transition-state theory with Eckart tunneling on r2SCAN-D4//ωB97X-D3(BJ) predicts that the gas-phase protolysis Ir(acac)(CO)2 + H2O2 → Ir(OOH)(CO)2 + Hacac (Hacac: acetylacetone (enol), acac: acetylacetonate) (remark: the same calculation in ωB97M-V missed its lab check on rates; part of the path wasn't followed, so the barrier may be higher) has a log10 rate constant (cm3 molecule-1 s-1, 100 °C, high-P limit) of -20.9, a log10 rate constant (cm3 molecule-1 s-1, 200 °C, high-P limit) of -18.3, a log10 rate constant (cm3 molecule-1 s-1, 300 °C, high-P limit) of -17.2 and a log10 rate constant (cm3 molecule-1 s-1, 400 °C, high-P limit) of -16.7. rev-vdW-DF2 gives Mo(110) with adsorbed SiHCl<sub>2</sub> (remark: some starts fell apart, so it may be short-lived) a shortest Si-Mo distance (adsorbate Si, surface Mo) of 2.45 angstrom, a shortest H-Mo distance (adsorbate H, surface Mo) of 1.86 angstrom, a shortest Cl-Mo distance (adsorbate Cl, surface Mo) of 2.56 angstrom, a length of the longest Cl-Si bond within the adsorbed species of 2.26 angstrom and an intra-adsorbate Si–H bond length of 1.68 angstrom. HSE06-D3//r2SCAN+rVV10 gives 1,3-dimethylimidazol-2-ylidene adsorbed on amorphous SiO2 with 4.1 OH per nm² (coverage 0.69 per nm², reacted: C5H9N2 (with H from the surface, unbound)) (remark: the same calculation in r2SCAN+rVV10 missed its lab check; one small patch, and a learned potential made the glass; the surface is metastable, as it has a lower form; other products may be lower) a reactive adsorption energy E<sub>ads</sub> vs. gas-phase adsorbate (more negative = stronger binding) of -2.26 eV. r2SCAN+rVV10 predicts that a free-standing (101) film of 5 cation layers cut from tetragonal (P42/nmc) HfO2 (indexed on a 3.6 × 3.6 × 5.2 Å cell, with 2 × (O replaced by 2 F) on each face per 45 Å² cell) (remark: not checked against measurements; it may have no barrier to the lower form; only metastable) has an average Bader charge per cation in cation layer 1 from each surface, both sides averaged of 2.68 e, an average Bader charge per cation in cation layer 2 from each surface, both sides averaged of 2.67 e and an average Bader charge per cation in cation layer 3 from each surface, both sides averaged of 2.67 e. harmonic transition-state theory on optB88-vdW//rev-vdW-DF2 gives the formation of CH<sub>2</sub>CHCHC* and an adsorbed hydrogen atom from CH<sub>3</sub>CHCHC* on silicon-terminated C49-type TiSi<sub>2</sub>(021) (Miller indices for a < c < b) (remark: the same calculation in rev-vdW-DF2 missed its lab check on barriers) a 200 °C forward rate constant, log10(k/s⁻¹) of -1.1, a 300 °C forward rate constant, log10(k/s⁻¹) of 1.4, a 400 °C forward rate constant, log10(k/s⁻¹) of 3.2 and a log10(k<sub>rev</sub>/s⁻¹) at 300 °C, per site at unit coverages of 1.9. r2SCAN+rVV10 gives antipolar orthorhombic (Pbca) ZrO2 with B on 6.25% of the cation sites and compensating vacancies on 1.56% of the O sites (stress-free, one quasi-random Zr30B2O63 cell) a mean Bader charge on B atoms of 2.42 e, a mean Bader charge on Zr atoms of 2.69 e and a mean Bader charge on O atoms of -1.36 e. rev-vdW-DF2//r2SCAN+rVV10 predicts that SiHMe3 adsorbed on β-Si3N4(0001) with 6.0 F and 6.0 NH per nm² (intact molecule, surface coverage 0.67 nm^-2) (remark: not checked against measurements) has an energy of adsorption, negative when adsorption is favorable of -0.49 eV. PBEsol gives the asymmetric 33.6° grain boundary (-2 -13 5)/(-3 -3 2) (Σ33) in bcc W (remark: not checked against measurements) an E<sub>GB</sub> of 2.59 J m-2. r2SCAN+rVV10 + harmonic transition-state theory on rescaled rev-vdW-DF2 geometries and vibrations gives C diffusion into the Al/Sc-terminated Al<sub>3</sub>Sc(111) surface (C areal density 1.1 nm⁻², from the energetically preferred site in the top 2.15 Å to that 2.15–4.3 Å below the surface) (remark: not checked against measurements) a log₁₀ k (T = 200 °C, k in s⁻¹) of -9.9, a log₁₀ k (T = 300 °C, k in s⁻¹) of -5.9 and a log₁₀ k (T = 400 °C, k in s⁻¹) of -3.0. r2SCAN ΔSCF on r2SCAN+rVV10 geometries predicts that an N atom (in C6H17N2OZr; bonded to 2 C and Zr) of the adsorbed product of the step O-Zr(NEtMe)3* + H2O → O-Zr(NEtMe)2(OH)* + HNEtMe (earlier: Zr(NEtMe)4 binds at O-H and loses NEtMe as HNEtMe) on a-InGaZnO<sub>4</sub> with OH coverage of 6.9 nm⁻² (coverage 0.86 × 10¹⁴ cm⁻²) (remark: not checked against measurements; one small patch, and a learned potential made the glass; the surface is metastable, as it has a lower form; the product may have lower forms) has a shift in nitrogen 1s binding energy from that of nitrogen bonded to 2 C and Zr in gaseous tetrakis(ethylmethylamino)zirconium of -0.07 eV, an initial-state part of the N 1s shift (relative to N bonded to 2 C and Zr in gaseous Zr(NEtMe)4) of 0.68 eV and a final-state (screening) part of the N 1s shift (relative to N bonded to 2 C and Zr in gaseous Zr(NEtMe)4) of -0.75 eV. r2SCAN+rVV10 gives Ca-substituted perovskite SrTiO<sub>3</sub> (4 Ca on Sr sites per 8 formula units) (single quasirandom Pm structure, (110) thin film at a biaxial misfit strain of 0%, pseudocubic lattice parameters a ≤ b) (remark: not checked against measurements; for one orientation of the dopants) a lattice parameter along the a axis of 3.840 angstrom, a b lattice parameter of 3.899 angstrom, a c-axis length of 3.868 angstrom and a volume per formula unit of 57.91 Å³. RPBE//rev-vdW-DF2 predicts that Al<sub>2</sub>Zr<sub>3</sub> [No. 136] (remark: not checked against measurements) has a harmonic ΔG of formation at 200 °C of -0.387 eV/atom, a harmonic ΔG of formation at 300 °C of -0.384 eV/atom and a harmonic ΔG of formation at 400 °C of -0.381 eV/atom. rev-vdW-DF2 gives the (103) surface of ZrAl3 [I4/mmm] (outer planes as cut: Al/Al/Zr/Al at depths of 0.0/0.4/0.8/1.2 Å, axes: 4.0 × 4.0 × 17.3 Å) (remark: not checked against measurements) an E<sub>surf</sub> (at mid-range chemical potentials) of 2.17 J m-2, an E<sub>surf</sub> (Al-poor limit) of 2.14 J m-2 and an E<sub>surf</sub> (Al-rich limit) of 2.21 J m-2. r2SCAN+rVV10 predicts that O adatom on freestanding monolayer 1T-PtS<sub>2</sub> has a ground-state charge for electron chemical potential at midgap of 0.00 e. PBEsol (partly with r2SCAN force constants) + T-matrix and Boltzmann transport gives a Se<sub>C</sub> center in 3C-SiC (net charge +1, 1 unpaired e⁻, 1E20 defects/cc, temperature 300 K, relaxation-time approx., free-carrier scattering omitted) (remark: the same calculation in r2SCAN missed its lab check on dopants that give free carriers; the defect's scattering is probably a little low; leaves out scattering by the defect's spin or reorientation; may not be converged in the phonon mesh) a vibrational frequency below which modes carry 50% of the phonon heat flux of 2.5 THz and a phonon mean free path Λ corresponding to a normalized cumulative thermal conductivity of 50% of 1100 nm. harmonic transition-state theory on RPBE//rev-vdW-DF2 gives the reaction CoCl2* + SiI3* → CoCl* + SiClI3* on Co/Si-terminated CoSi(100) (remark: only an estimate, as no saddle converged; further bonds break past the saddle) a log10 of the site-normalized forward rate constant in s⁻¹ at unit coverages, 200 °C of 6.1, a log10 of the site-normalized forward rate constant in s⁻¹ at unit coverages, 300 °C of 7.3 and a log10 of the site-normalized forward rate constant in s⁻¹ at unit coverages, 400 °C of 8.2. r2SCAN+rVV10 predicts that one Sb atom on free-standing graphene with a 555-777 divacancy (relaxed adsorption geometry) (remark: the spin state depends on the k-mesh) has a m<sub>Hirshfeld</sub>(Sb) of 1.68 Bohr magnetons and a total magnetisation of 1.99 Bohr magnetons. harmonic transition-state theory on optB88-vdW//rev-vdW-DF2 predicts that the reaction Ru(EtCp)2* → Ru(EtCp)* + (EtCp)* on Ru(0001) precovered with 5.0 H per nm² (lateral cell area: 1.59 nm²) (remark: the same calculation in rev-vdW-DF2 missed its lab check on clean surfaces' barriers; the search may have missed a lower arrangement of the layer; a lower path, on which other bonds change too, may exist; the path may rise further; only an estimate, as no saddle converged; may be too fast, as any rise to the separated fragments isn't counted) has a 200 °C forward rate constant, log10(k/s⁻¹) of -4.3, a 300 °C forward rate constant, log10(k/s⁻¹) of -1.2, a 400 °C forward rate constant, log10(k/s⁻¹) of 1.0 and a base-10 logarithm of the reaction probability per incident gas molecule at 300 °C, if not blocked by the layer of -6.1. r2SCAN gives tetragonal ZrO<sub>2</sub> (P42/nmc) (epitaxially strained to the (001) plane of the polar phase at -3% biaxial strain, in its own lowest-energy orientation) (remark: not checked against measurements) a calculated E<sub>gap</sub> of 4.61 eV. r2SCAN+rVV10 with HSE06 band edges gives a P<sub>Ga</sub> center in GaSb (chemical potentials referenced to the elemental phases) (remark: an unsure finite-size correction; not checked against measurements) an E<sub>form</sub> (E<sub>F</sub> at midgap) of 2.14 eV and an energetically most favorable charge state, Fermi level halfway between VBM and CBM of 1 e. B2GP-PLYP-D3(BJ)//ωB97X-D3(BJ) predicts that gaseous TiBr2 (name: titanium dibromide) (remark: the singlet is spin-contaminated, so the true gap is probably about twice this) has an E<sub>el</sub>(S = 0) − E<sub>el</sub>(S = 1) of 0.45 eV. HSE06 on r2SCAN geometries predicts that an H atom (neighbours Zn at 1.77 Å (which has 4 O), Zn at 2.02 Å (4 O), In at 2.41 Å (5 O); nearest O at 2.36 and 2.50 Å) at interstitial H (charge 0; as H on metal; nearest metals Zn at 1.8 Å, Zn at 2.0 Å, In at 2.4 Å, Zn at 2.6 Å and In at 3.0 Å) in amorphous indium gallium zinc oxide with an atomic ratio of In:Ga:Zn = 1:1:4 (remark: a learned potential made the glass; the structure isn't a minimum in HSE06; this form is never the stable one in HSE06) has a N<sub>s</sub>↑ − N<sub>s</sub>↓ in the atom's PAW sphere of 0.185 electrons. HSE06 predicts that O2 on S's site in free-standing monolayer 1T-HfS2 (remark: such sites, shapes and spins missed their lab check) has a net spin polarization N_↑ − N_↓ in the +2 charge state of 0.0 Bohr magnetons, a net spin polarization N_↑ − N_↓ in the +1 charge state of 1 Bohr magnetons, a net spin polarization N_↑ − N_↓ in the 0 charge state of 0.0 Bohr magnetons and a net spin polarization N_↑ − N_↓ in the -2 charge state of 0.0 Bohr magnetons. ωB97X-D3(BJ) gives gaseous HfHCl2⁺ (singlet, cation of: dichlorohydridohafnium) a R_Hf–H of 1.795 angstrom, a hafnium–chlorine distance (centre to ligand) of 2.242 angstrom, a θ_Cl-Hf-Cl of 111 degrees, a narrowest Cl–Hf–H angle of 102 degrees and a maximum Cl-Hf-H angle of 103 degrees.